Calculations on Li5MgSi2 (No. 115) with isotropic Eliashberg theory in r2SCAN yield a superconducting critical temperature Tc (isotropic Migdal–Eliashberg, r2SCAN) of 0.0 K.
Calculations on TbSc4S5 (No. 87) with isotropic Eliashberg theory in r2SCAN yield a superconducting critical temperature Tc (isotropic Migdal–Eliashberg, r2SCAN) of 9.2 K.
Calculations on Y3Sc6Tl2PbC3 (P-3m1) with isotropic Eliashberg theory in r2SCAN yield a superconducting critical temperature Tc (isotropic Migdal–Eliashberg, r2SCAN) of 0.0 K.
With isotropic Eliashberg theory in r2SCAN, we obtain for Th2Pb (No. 140) a superconducting critical temperature Tc (isotropic Migdal–Eliashberg, r2SCAN) of 0.0 K.
Calculations on Mo2CuBe3 (R-3m) with isotropic Eliashberg theory in r2SCAN yield a superconducting critical temperature Tc (isotropic Migdal–Eliashberg, r2SCAN) of 0.6 K.
With isotropic Eliashberg theory in r2SCAN, we obtain for Li3Hg3Nb2O4 (P-3m1) a superconducting critical temperature Tc (isotropic Migdal–Eliashberg, r2SCAN) of 0.3 K.
With isotropic Eliashberg theory in r2SCAN, we obtain for ε-Au3In a superconducting critical temperature Tc (isotropic Migdal–Eliashberg, r2SCAN) of 1.0 K.
Calculations on RaBa (Pm-3m) with isotropic Eliashberg theory in r2SCAN yield a superconducting critical temperature Tc (isotropic Migdal–Eliashberg, r2SCAN) of 0.0 K.